First-principles data

non-crystalline In-Ga oxide of metal composition In:Ga = 1:5, Ga atom (neighbours O at 1.84, 1.84 and 1.86 Å; H at 1.67 and 1.93 Å; nearest metal In at 2.91 Å; 1.61 Å from the defect) at an O vacancy holding two H (charge 0; as two H on metals; the missing O was bonded to 1 In and 2 Ga; nearest metals Ga at 1.6 Å, Ga at 2.1 Å, In at 2.4 Å, Ga at 3.2 Å and Ga at 3.6 Å)
functional: r2SCAN ΔSCF
remark: not checked against measurements; a learned potential made the glass
ΔE_B(Ga 2p) with respect to the pristine-film Ga average: -0.45 eV

amorphous Ga-Zn oxide (Ga:Zn = 5:1), O atom (bonded to 2 Ga and 1 Zn; 3.38 Å from the defect) at an O vacancy with one H 2.1 Å away (charge -1; as H on metal; the missing O was bonded to 3 Ga; the metals nearest to the vacant site are Ga at 1.5 Å, Ga at 1.7 Å, Ga at 2.5 Å, Ga at 3.5 Å and Zn at 3.5 Å)
functional: HSE06 on r2SCAN geometries
remark: such values missed their lab check; a learned potential made the glass; metals trap two of the electrons
nuclear quadrupole coupling constant C_Q of ¹⁷O: 5.61 MHz

amorphous In-Ga-Zn oxide (In:Ga:Zn = 5:1:3), O atom (bonded to 3 In and 1 Ga; 3.26 Å from the defect) at interstitial H (charge +1; as a hydroxyl; nearest metals In at 2.6 Å, In at 2.6 Å, In at 2.7 Å, In at 2.7 Å and In at 2.8 Å)
functional: HSE06 on r2SCAN geometries
remark: such values missed their lab check; a learned potential made the glass
nuclear quadrupole coupling constant C_Q of ¹⁷O: -2.46 MHz

wurtzite AlN (P63mc), Hf on Al's site next to Mg on Al's site, charge 0
functional: r²SCAN
remark: such values missed their lab check
N 1s initial-state CLS (binding-energy scale, perfect-crystal reference) of one atom at a distance of 1.3 Å from the defect centre: -0.13 eV
N 1s initial-state CLS (binding-energy scale, perfect-crystal reference) of one atom at a distance of 2.0 Å from the defect centre: -0.20 eV
average change in nitrogen 1s binding energy from its perfect-crystal value for 2 atoms 2.6 Å from the defect center (initial-state approximation): 0.27 eV
average change in nitrogen 1s binding energy from its perfect-crystal value for 2 atoms 3.1 Å from the defect center (initial-state approximation): -0.79 eV
N 1s initial-state CLS (binding-energy scale, perfect-crystal reference) of one atom at a distance of 3.4 Å from the defect centre: 0.47 eV
N 1s initial-state CLS (binding-energy scale, perfect-crystal reference) of one atom at a distance of 4.3 Å from the defect centre: 0.07 eV